{"formula": "GeHf2C2Sn", "sg": "P3m1", "xc": "DFT (LDA)", "density of electronic states g(E) within roughly 0.2 eV on either side of the Fermi level [states/eV per atom]": 0.330}
{"formula": "YSbTeSe", "sg": "R3m", "xc": "DFT-PBEsol", "density of electronic states g(E) within roughly 0.2 eV on either side of the Fermi level [states/eV per atom]": 0.489, "Fermi-surface average of v_F [10⁵ m/s]": 4.387}
{"formula": "Cu2CdHfO4", "sg": "P-3m1", "xc": "DFT-r2SCAN", "density of electronic states g(E) within roughly 0.2 eV on either side of the Fermi level [states/eV per atom]": 0.358, "spin polarization near E_F [%]": 16.46, "highest spin magnetic moment among all atomic sites [Bohr magnetons]": 0.045}
{"formula": "CdSnHg2Te4", "sg": "Pmmm", "xc": "DFT-r2SCAN", "density of electronic states g(E) within roughly 0.2 eV on either side of the Fermi level [states/eV per atom]": 0.309}
{"formula": "ordered NiSi0.25Ge0.75", "sg": "Pm", "case": "under an applied pressure of 6 GPa", "xc": "DFT-PBE", "density of electronic states g(E) within roughly 0.2 eV on either side of the Fermi level [states/eV per atom]": 0.298}
{"formula": "Ti2InN", "sg": "P6_3/mmc", "case": "-2.25% uniaxial deformation along [11-20]", "xc": "DFT (LDA)", "density of electronic states g(E) within roughly 0.2 eV on either side of the Fermi level [states/eV per atom]": 0.480, "strain-induced change in total energy [meV/atom]": 5.153, "uniaxial stress (tension positive) [GPa]": -5.812}
{"formula": "PtPb4", "sg": "Ccce", "xc": "DFT-r2SCAN", "density of electronic states g(E) within roughly 0.2 eV on either side of the Fermi level [states/eV per atom]": 0.392}
{"formula": "LaB6", "sg": "Pm-3m", "case": "+1.5% uniaxial deformation along [001]", "xc": "WC", "density of electronic states g(E) within roughly 0.2 eV on either side of the Fermi level [states/eV per atom]": 0.136}
{"formula": "TaMoN2", "sg": "P-6m2", "xc": "rev-vdW-DF2", "density of electronic states g(E) within roughly 0.2 eV on either side of the Fermi level [states/eV per atom]": 0.459, "Fermi-surface average of v_F [10⁵ m/s]": 4.709}
{"formula": "CaIn2Si2", "sg": "P4mm", "case": "+2% (001) biaxial strain", "xc": "DFT-PBE", "remark": "doubtful", "density of electronic states g(E) within roughly 0.2 eV on either side of the Fermi level [states/eV per atom]": 0.186}
{"formula": "Zr2VNb2N5", "sg": "R3m", "xc": "DFT-PBEsol", "remark": "doubtful", "density of electronic states g(E) within roughly 0.2 eV on either side of the Fermi level [states/eV per atom]": 0.529}
{"formula": "InAlNSb", "sg": "R3m", "case": "ε = -2.25% along [1-100], all other strain components zero", "xc": "DFT-PBEsol", "density of electronic states g(E) within roughly 0.2 eV on either side of the Fermi level [states/eV per atom]": 0.247}
{"formula": "TaSi3C2Ge2", "sg": "P3m1", "xc": "GFN1-xTB (tight binding)", "density of electronic states g(E) within roughly 0.2 eV on either side of the Fermi level [states/eV per atom]": 0.497}
{"formula": "HfTaNb2N4", "sg": "Pmm2", "case": "-0.5% biaxial strain in the (001) plane", "xc": "DFT (LDA)", "density of electronic states g(E) within roughly 0.2 eV on either side of the Fermi level [states/eV per atom]": 0.329, "strain-induced change in total energy [meV/atom]": 1.208, "avg. in-plane stress (+ = tension) [GPa]": -3.483}
{"formula": "CoCuAl2", "sg": "P4/mmm", "xc": "DFT-PBE", "density of electronic states g(E) within roughly 0.2 eV on either side of the Fermi level [states/eV per atom]": 0.375, "Fermi-surface average of v_F [10⁵ m/s]": 5.692, "spin polarization near E_F [%]": 1.69, "highest spin magnetic moment among all atomic sites [Bohr magnetons]": 0.506}
{"formula": "Ti3IrSi4", "sg": "Pm", "xc": "DFT-r2SCAN", "density of electronic states g(E) within roughly 0.2 eV on either side of the Fermi level [states/eV per atom]": 0.491}